First-principles data

At the harmonic transition-state theory on RPBE//rev-vdW-DF2 level, the reaction Al(CH3CH(CH2)CH3)(EtCp)* → Al(EtCp)* + CH3CH(CH2)CH3* on Al-terminated Ni2Al3(10-11) (remark: an adsorbate's ring lies on the surface, and has nearly left its metal) shows a log10 of the forward rate constant in s⁻¹ (200 °C) of 6.6, a log10 of the forward rate constant in s⁻¹ (300 °C) of 7.7 and a log10 of the forward rate constant in s⁻¹ (400 °C) of 8.4.

According to HISS, a H interstitial defect next to a Ti substitutional on Hf (H_i–Ti_Hf) in monoclinic hafnia (P2_1/c, no. 14) (net magnetization 0 μB (q = -1), 1 μB (q = -2), metastable geometry for q = -1) (remark: one charge is never the lowest (negative U); the pair isn't bound at some charges; this method missed its lab check) has a transition level above valence band (-1/-2) of 4.09 eV and a transition level below conduction band (-1/-2) of 2.48 eV.

According to TASK, N_O near the interface of SiO2 with the polar (0001) and (000-1) faces of 4H-SiC (d = 0.9 Å into a-SiO2 from interface 1, 4H-SiC(0001) Si face / a-SiO2, 2 Si nearest neighbors) (remark: one site in one model; one charge is only metastable; its rebonding leaves an atom further out short of a bond; the same calculation in HSE06 missed its lab check) has a transition level above valence band of 4H-SiC (+1/0) of -0.72 eV.

At the DFT-PBEsol level, Mn replacing Si at the coincidence-lattice interface between Ru(0001) and Si-terminated CoSi2(111) (Γ = 1/0.86 atoms/nm², 7:13 interface supercell, twisted by 5.2°, Ru lattice strained 2% and 2%) (remark: not checked against measurements; an idealized interface, with no sites tried inside the Ru) shows a segregation energy from a substitutional site in bulk CoSi2 (negative if bound) (most stable site) of 0.07 eV.

At the DFT (r2SCAN) level, interstitial Ga (Ga_i) diffusion in zirconium diboride (ZrB2) (P6/mmm, no. 191) shows a Bader charge of Ga (at the transition state) of -0.03 e, a magnetic moment of Ga (at the transition state) of 0 μB, a relaxation volume (at the transition state) of 21.4 Å³, a shortest Ga-B distance (at the transition state) of 1.92 Å and a shortest Ga-Zr distance (at the transition state) of 2.21 Å.

At the DFT (r2SCAN) level, a Ga atom (bonded to 5 O; 2.95 Å from the defect) at interstitial H (charge -1; as H on metal; nearest metals Zn at 1.6 Å, In at 1.9 Å, Zn at 2.4 Å, Zn at 2.5 Å and Ga at 2.9 Å) in amorphous phase of In-Ga-Zn-O with 2:1:3 cation stoichiometry (remark: not checked against measurements; a learned potential made the glass; usually not the lowest form at this charge; without the cell's charged background, about 0.2 eV higher per unit of positive charge; with the core hole its sign may differ) shows an initial-state Ga 1s binding-energy shift (relative to its element's mean in the defect-free film) of -0.18 eV and an initial-state Ga 1s binding-energy shift (relative to the same atom without the defect) of -0.06 eV.

At the BEEF-vdW on rev-vdW-DF2 geometries level, an ordered monolayer of the alcohol C8H18O (R-OH → RO* + ½ H2, R = octyl) on (100) face of bare copper (remark: this kind of calculation missed its lab check) shows a packing density with the lowest energy per molecule (out of 3.94, 4.51 and 5.26) of 3.94 molecules/nm².

At the rev-vdW-DF2 level, RuF5* + H* → RuF4* + HF* at the Al-terminated (100) facet of RuAl with 14.9 H per nm² already preadsorbed (1.07 nm² surface supercell) (remark: this method missed its lab check on clean surfaces' barriers; the layer rearranges into a higher form than its reference, and a lower one may exist; only an estimate, as no saddle converged) shows an activation barrier from the separately adsorbed reactants of 2.80 eV.

According to DFT (r2SCAN), θ-CuAl2 (211) twin boundary with W replacing Al (GB solute coverage = 1.36 atoms nm⁻²) (remark: may include another fault beside the boundary) has a shortest W-Al distance of 2.60 Å, a shortest W-Cu distance of 2.72 Å, a Bader charge of the W solute of -1.52 e and an expansion normal to the boundary, relative to the clean one of 0.01 Å.

At the DFT (r2SCAN) level, N on a lattice site next to B on a lattice site (N_Ge–B_Ge) in germanium-I (total spin moment of 2 μB in the -2 charge state and 1 μB in the -3 charge state) (remark: one charge is never the lowest (negative U); the spin is unsure; it has rearranged away from the named sites; the pair isn't bound at some charges; one charge would lose its carrier to a band) shows a mass-weighted displacement ΔQ between the charge states (-2/-3) of 2.28 amu^½ Å and a largest displacement of an atom between the charge states (-2/-3) of 0.28 Å.

According to harmonic transition-state theory on optB88-vdW//rev-vdW-DF2, the dissociation of adsorbed SiI2N(CH3)2 into adsorbed SiIN(CH3)2 and I on Si/Ti-terminated C54 TiSi2(131) (a < b < c setting) (remark: the same calculation in rev-vdW-DF2 missed its lab check on barriers; a bond is so stretched that an adsorbate may be little more than its pieces; no saddle was found on the path) has a log10 of the backward rate constant in s⁻¹ (300 °C, per site at unit coverages) of 1.7.

At the collision-limit rate theory on CCSD(T)//ωB97X-D3(BJ) level, the ligand-exchange pathway from WH3(O)Cl + BH3 to WH4(O) + BH2Cl in the gas phase (remark: not checked against measurements; no saddle was found, and the real rate may be far lower; the pair may be trapped as a complex) shows a log10 of an upper bound on the rate constant in cm³ molecule⁻¹ s⁻¹ (100 °C, high-pressure limit) of -22.6, a log10 of an upper bound on the rate constant in cm³ molecule⁻¹ s⁻¹ (200 °C, high-pressure limit) of -19.6, a log10 of an upper bound on the rate constant in cm³ molecule⁻¹ s⁻¹ (300 °C, high-pressure limit) of -17.6 and a log10 of an upper bound on the rate constant in cm³ molecule⁻¹ s⁻¹ (400 °C, high-pressure limit) of -16.2.

According to ωB97M-V/C-PCM//B3LYP-D4, the aqueous cleavage of the Si-B bond of SiH2(OH)-BH3⁻ (a cluster model of boron-doped silicon) by acid hydrolysis with H3O⁺ (reactants plus 3 explicit H2O, etchant conc. 1 M, direct non-adduct route) (remark: this method missed its lab check; the change with temperature is unreliable; probably too high, as the hydronium must stay beside the bond) has a log10 of the Eyring rate per bond in s⁻¹ (80 °C, 1 mol/L of etchant) of 3.5 and a log10 of the Eyring rate per bond in s⁻¹ (160 °C, 1 mol/L of etchant) of 3.7.

According to rev-vdW-DF2, the surface reaction RuH2(PF3)4_ads → RuH(PF3)4_ads + H_ads on Ru(0001) with 5.7 × 10¹⁴ cm⁻² of preadsorbed CO (1.59 nm² surface supercell) (remark: this method missed its lab check on clean surfaces' barriers) has an energy of the transition state relative to the gas-phase reactant of -1.64 eV.

At the DFT (r2SCAN) level, oxygen vacancy in amorphous indium–tin oxide (In:Sn atomic ratio 9:1) (Fermi energy at EC, chemical potential set by ½O2) (remark: a learned potential made the glass; not checked against measurements; some of its traps are shallow in r2SCAN, and may ionise in a larger cell; at some sites another trap is over 1 eV lower) shows a standard deviation over sites of the formation energy (charge 0) of 0.60 eV.

According to RPBE//rev-vdW-DF2, AlH(CH3)2* dissociation to Al(CH3)2* + H* on the (110) face of Al-terminated Al3Ta carrying 8.6 CH3O per nm² (1.4 nm² surface supercell) (remark: the layer has a lower arrangement that the search missed; the surface itself rearranges; the layer rearranges into a higher form than its reference, and a lower one may exist; the barrier may be too low, as DFT didn't follow the whole path; any barrier to entering the layer is left out) has an energy of the transition state relative to the gas-phase reactant of 1.24 eV.

According to r2SCAN with a full core hole, an O atom (neighbours Zn at 1.94 Å (which has 4 O), In at 2.15 Å (6 O), Zn at 2.21 Å (5 O), In at 2.23 Å (5 O)) in amorphous InZnO_x (In/Zn = 2/1) (defect-free quenched configuration #4, spectral broadening 1 eV, measured ZnO peak used as the energy calibration standard) (remark: not checked against measurements; a learned potential made the glass) has a peak cross-section of the O K-edge absorption (1st of 3 peaks) of 1.02 Mb, a peak cross-section of the O K-edge absorption (2nd of 3 peaks) of 0.71 Mb and a peak cross-section of the O K-edge absorption (3rd of 3 peaks) of 0.53 Mb.

At the HSE06-D3(BJ)//r2SCAN+rVV10 level, a neutral N atom on C's site in H-covered diamond(111) (0.88 nm² surface cell) (remark: r2SCAN+rVV10 missed its lab check; a carrier lies partly on the slab's underside; a state is metallic, and so sensitive to the k-mesh; its electronic state is in doubt; may include the trapping of the dopant's carrier) shows a segregation energy from the eighth atomic layer to the top atomic layer, with that site's H gone to the gas as ½ H2 (negative if favourable) of -2.96 eV.

According to HSE06 on r2SCAN geometries, an O atom (bonded to 1 In and 2 Ga; to 2 In and 2 Ga without the defect; 3.05 Å from the defect) at interstitial H (charge +1; as a hydroxyl; nearest metals Ga at 2.4 Å, Zn at 2.5 Å, Ga at 2.8 Å, Zn at 2.9 Å and Ga at 3.1 Å) in amorphous In-Ga-Zn oxide (In:Ga:Zn = 3:2:1) (remark: such values missed their lab check; a learned potential made the glass) has a quadrupole coupling C_Q of ¹⁷O of 5.87 MHz.

According to DFT (r2SCAN), an O atom (bonded to 4 Zn; to 1 In and 4 Zn without the defect; 3.51 Å from the defect) at interstitial H (charge -1; as a hydroxyl; nearest metals Zn at 2.3 Å, Zn at 2.4 Å, Ga at 2.6 Å, Zn at 2.6 Å and In at 3.0 Å) in amorphous phase of In-Ga-Zn-O with 1:3:6 cation stoichiometry (remark: not checked against measurements; a learned potential made the glass; metals trap two of the electrons, and in HSE06 such forms are almost never as stable as charge +1; includes a lasting rearrangement of the glass; without the cell's charged background, about 0.2 eV higher per unit of positive charge; with the core hole its sign may differ) has an initial-state O 1s binding-energy shift (relative to its element's mean in the defect-free film) of -0.24 eV and an initial-state O 1s binding-energy shift (relative to the same atom without the defect) of -0.64 eV.

At the RPBE on rescaled r2SCAN geometries level, a free-standing 1.01 nm diameter [0001] nanowire of NbSi2 (P6222) (36 atoms per repeat, as Nb12Si24, 300 K, current along the wire) (remark: not checked against measurements; partly reconstructed from the ideal cut; functionals differ widely on its moments; its moments gain little, and may vanish with more k-points) shows a ballistic conductance (Fermi level shifted by -0.2 eV) of 2.69 G₀, a ballistic conductance (Fermi level shifted by -0.1 eV) of 2.48 G₀, a ballistic conductance (Fermi level shifted by +0.1 eV) of 3.82 G₀ and a ballistic conductance (Fermi level shifted by +0.2 eV) of 3.20 G₀.

At the ωB97X-D3(BJ) level, the transition state of the gas-phase insertion Ti(CH3)2Cp2 + SiF2 → Ti(SiF2CH3)(CH3)Cp2 (on the singlet potential energy surface) shows a magnitude of the imaginary frequency of 122 cm-1 and a total Hirshfeld charge on the first reactant's atoms of 0.22 e.

According to r2SCAN on r2SCAN+rVV10 geometries, Al_Zr at the 180° domain wall on (100) in polar orthorhombic ZrO2 (space group Pca2_1) (tetragonal order retained and polar layers in registry across the DW, defect charge -1, site (0, 0, 0) of the nonpolar reference cell, 1 defect/51 Å² of DW, DW propagation by intra-tetrahedral O displacement) (remark: not checked against measurements; depends on the cell's width) has a barrier for the same area of wall without the defect of 0.182 eV.

At the DD-PBE0 on HSE06 geometries level, a Co substitutional on Ga (Co_Ga) in IGZO (InGaZnO4) (P2/m, no. 10) (Ga and Zn ordered in rows, charge -1, spin 3/2, about Cs symmetry, nucleus: Zn with 4 O at 1.94 to 2.01 Å, 3.31 Å from the atom with the most spin, mean of 2 alike) (remark: the sign means little, as η is near 1) shows a quadrupole coupling eQVzz/h of ⁶⁷Zn of -8.33 MHz.

At the r2SCAN+rVV10 level, the Ta_6 cluster on the bare CoSi2(111) surface, Si-Co-Si trilayer termination (lowest-energy geometry found, no chemical reaction with the support) (remark: this method missed its lab check; a much lower form may have been missed; a larger cell may hold a lower, longer shape; the program warned about an electronic state; the heaped form may be barely stable, or a saddle) shows a binding energy per atom against isolated adatoms (positive if bound) of -0.91 eV, an energy to detach one atom as an isolated adatom of -0.51 eV, an energy per atom relative to the bulk metal of 0.56 eV and a binding energy per atom against free atoms (positive if bound) of 7.75 eV.

At the DFT (r2SCAN) level, a F substitutional on O next to an Al substitutional on Y (F_O–Al_Y) in C-type yttria (charge 0, C1 symmetry, local vibrational mode: the 2nd highest of 2, mostly of atoms other than the defect's Al and F) (remark: may lie within the host's longitudinal optical band) shows a share of the mode's kinetic energy (on a nearby O, the higher in share of 2 such) of 0.30, a share of the mode's kinetic energy (on an O 1.82 Å from the defect's Al) of 0.17, a share of the mode's kinetic energy (on a nearby O, the lower in share of 2 such) of 0.09, a share of the mode's kinetic energy (on the defect's Al) of 0.07, a share of the mode's kinetic energy (on an O 1.85 Å from the defect's Al) of 0.07 and a share of the mode's kinetic energy (on an O 1.84 Å from the defect's Al) of 0.04.

According to r2SCAN+rVV10, a single W adatom on Ta(110) with Pb in a quarter of its top layer (remark: this method missed its lab check on metal adatoms; the adatom is metastable, as it's lower once it enters or rearranges the surface; the added element's arrangement is assumed) has an adsorption energy from the free atom (negative if bound) of -5.451 eV.

At the r2SCAN with HSE06 band edges level, a P interstitial defect (P_i) in ordered Mg0.5Zn0.5O (Pmc2_1, no. 26) (ordered phase of the alloy) (remark: a lower state may be missing) shows a zero phonon line (hole capture at charge +1) of 2.40 eV, a relaxation energy (hole capture at charge +1) of 1.19 eV and an emission width at 300 K (hole capture at charge +1) of 0.70 eV.

According to DFT (r2SCAN), Si replacing Ga near the interface of SiO2 on the polar GaN surfaces (3.3 Å into the GaN from interface 1 (Ga-face (0001) GaN against SiO2), site bonded to 4 N) (remark: one site in one model; one charge is only metastable; the same calculation in HSE06 missed its lab check) has a transition level above valence band of GaN (0/-1) of 2.98 eV.

At the DFT (r2SCAN) level, a Zn atom (bonded to 4 O; 3.70 Å from the defect) (the higher in coupling of 2 such) at an O vacancy with one H 2.3 Å away (charge -1; as H on metal; the missing O was bonded to 1 In and 4 Zn; the metals nearest to the vacant site are Zn at 1.5 Å, Zn at 1.7 Å, Zn at 2.0 Å, Zn at 2.4 Å and In at 2.4 Å) in amorphous InZnO_x (In/Zn = 1/5) (remark: such values missed their lab check; a learned potential made the glass; it may ionize in a larger cell; metals trap two of the electrons, and in HSE06 such forms are almost never as stable as charge +1) shows a quadrupole coupling C_Q of ⁶⁷Zn of 23.1 MHz and a field-gradient asymmetry η of 0.76.

According to ωB97M-V//r2SCAN+rVV10, the reaction Ge2H6(g) + Cl* → GeH3* + GeH3Cl(g) (exchange with a surface group; the two bonds swap partners) at a surface Sn atom next to Ge on Ge(001)-2x1:Cl (surface cell area 2.56 nm²) (remark: not checked against measurements) has an adsorption energy before reaction (negative if bound) of -0.46 eV.

At the hybrid DFT (HSE06) level, a regular Si-Si bond with added H near the interface of SiO2 on relaxed Si0.25Ge0.75(001) (0.7 Å into the Si0.25Ge0.75 from interface 2) (remark: one site in one model) shows a net spin moment (charge state +1) of 0.00 μB, a length of the H atom's shortest bond, to Si (charge state +1) of 1.651 Å and an intrinsic atomic orbital (IAO) charge of the H atom (charge state +1) of -0.18 e.